Computed values

compound; space group; system; experimental value; theory; remark; result
WTaTi3C5; R3m, #160; -; -; r²SCAN; -; density of electronic states g(E) within roughly 0.4 eV on either side of the Fermi level 0.283 states/eV per atom
Hf2AsP; R3m, #160; Zr-for-Hf substitution (site 2 of 2), 1 out of 26; -; r²SCAN; -; density of electronic states g(E) within roughly 0.4 eV on either side of the Fermi level 0.180 states/eV per atom
GaIn4As5(100); I-4, #82; 4.7 Å slab; -; WC; doubtful; E_vac − EF 4.2 eV
2H-ScCuO2; P63/mmc; Si substituting for O, 25% Si; -; r²SCAN; -; calculated energy gap between occupied and unoccupied states 0.000 eV
Ta3PdPt2; P4/mmm; -; -; PBEsol+DMFT; -; "largest long-lived d-shell local moment in the paramagnetic state 0.026 Bohr magnetons; largest instantaneous d-shell moment m_inst 0.835 Bohr magnetons; quasiparticle mass enhancement factor m*/mb 1.006"
Bi3PtBa; Pmn2_1, #31; -; -; r2SCAN+D3(BJ); -; volume per atom 31 Å³ per atom
Ru3NbTi2; P4/mmm, #123; -; -; SevenNet-l3i5 (machine-learned potential); -; ΔHf -0.6 eV per atom
Al2Ga5InN8; Cm, #8; -; -; r²SCAN; -; "a-axis length 21.57 Å; b lattice parameter 3.202 Å; cell parameter along the c axis 5.565 Å"
Al5CuY3(10-10); P-62m, #189; 12.0 Å slab; -; LDA; doubtful: it includes the strain energy of another functional's geometry; surface energy γ 1.5 J m⁻²
delafossite silver indium oxide; -; Re-for-In substitution, 1 out of 7; -; PBEsol; -; substitutional energy 2.0 eV
ZnScMg2; P4mm, #99; -; -; r²SCAN; -; density of electronic states g(E) within roughly 0.4 eV on either side of the Fermi level 0.622 states/eV per atom
AlLuSi; Cmcm, #63; -; -; HISS+SOC; -; density of electronic states g(E) within roughly 0.2 eV on either side of the Fermi level 0.218 states/eV per atom
hexagonal diamond elemental silicon(10-11); -; H-terminated 7.3 Å slab; bulk Si (phase not stated): smallest direct gap = 3.4 eV (4.2 K, at Γ point); HSE12s; -; calculated minimum direct energy gap 2.078 eV
CuScOS(11-20); R-3m, #166; 3.6 Å slab; -; HSE06; -; "mean nearest-neighbor separation 2.077 Å; z_max − z_min of the slab's atomic positions 2.343 Å; shortest interatomic contact 1.950 Å"
Ni4Pt3PdFe4Co4; C2/m, #12; -; -; HSE06; -; "density of electronic states g(E) within roughly 0.4 eV on either side of the Fermi level 0.308 states/eV per atom; spin polarization P close to the Fermi level -39.93 %; largest single-site spin moment (m_max) 3.393 Bohr magnetons"
zirconium tritelluride; P2_1/m, #11; -; -; r2SCAN+D3(BJ)+SOC; -; density of electronic states g(E) within roughly 0.4 eV on either side of the Fermi level 0.275 states/eV per atom
Sc5Ge2Te2; Cmce, #64; Si-for-Ge substitution, 1 out of 8; -; r²SCAN; -; substitutional energy 0.2 eV
FrGaSSe; P-1; (100) surface, 5.5 Å film; -; PBEsol; -; ionization energy 4.7 eV
osmium ditelluride; -; slab cut parallel to the (010) plane, ≈13 Å thick, Te → Se substitution at the outermost Te sites; -; MVS; -; calculated minimum direct energy gap 0.997 eV
tellurium(IV) iodide; P-1, #2; Sb-for-Te substitution, 1 out of 6; -; rVV10; -; "calculated maximum bandgap in the neighbourhood of the Fermi energy 0.964 eV; calculated energy gap between occupied and unoccupied states 0.000 eV"
rhombohedral antimony(III) iodide; -; Se-for-I substitution, 1 out of 24; undoped SbI3 (R-3): band gap = 2.2 eV; rev-vdW-DF2; -; "calculated maximum bandgap in the neighbourhood of the Fermi energy 1.931 eV; calculated energy gap between occupied and unoccupied states 0.000 eV"
GaMg3; R-3m, #166; -; -; PBEsol; -; "density of electronic states g(E) within roughly 0.4 eV on either side of the Fermi level 0.371 states/eV per atom; Hill shear modulus 21.63 GPa; aggregate Young's modulus Y (VRH) 55.83 GPa; C11 75.62 GPa; C12 30.54 GPa; C13 27.23 GPa"
TiAl4GeO10; Amm2, #38; Si-for-Al substitution (site 2 of 2), 25% Si doping; -; r2SCAN+rVV10; -; largest single-site spin moment (m_max) 0.718 Bohr magnetons
Hf3Ta2NbC6; P3m1; Ti substituting for Hf (site 2 of 3), 1 in 9; -; r2SCAN+SOC; -; substitutional energy 0.3 eV
Ta4WMo; -; (110) film, about 9 Å thick; -; PBEsol; -; E_vac − EF 4.7 eV
α-tungsten monocarbide; -; Se-for-C substitution, 1 out of 18; -; PBEsol; -; substitutional energy 3.2 eV
gray tin (elemental tin); -; (311) surface plane, H-terminated 9.9 Å slab; bulk Sn (α (gray tin), Fd-3m): band gap = 0.0 eV (zero-gap); HSE06; -; calculated band gap 1.3 eV
IrBa2O4; I4/mmm, #139; Al-for-Ir substitution, 1 out of 5; -; LDA; doubtful: it includes the strain energy of another functional's geometry; substitutional energy -6.4 eV
Rb4KF5; Immm; neutral F vacancy (site 2 of 3), 30-atom cell; -; HSE06; -; "calculated maximum bandgap in the neighbourhood of the Fermi energy 6.043 eV; calculated energy gap between occupied and unoccupied states 0.719 eV; total spin magnetic moment of the cell 1 Bohr magnetons; largest single-site spin moment (m_max) 0.021 Bohr magnetons"
Zn4Rh5Mg(110); P4/mmm, #123; 4.2 Å slab; -; BLYP; doubtful: it includes the strain energy of another functional's geometry; surface energy γ 1.3 J m⁻²
Al4In3CdSc4Ag4; Immm, #71; -; -; r²SCAN; -; "density 6.326 g/cm³; mean nearest-neighbor separation 2.988 Å; a-axis length 8.465 Å; b lattice parameter 8.503 Å; cell parameter along the c axis 8.578 Å; average distance from In to its 12 nearest neighbors 3.015 Å"
Ru2CoNi2Al5; P4mm; (110) surface, 6.2 Å film; -; HSE06; -; E_vac − EF 4.9 eV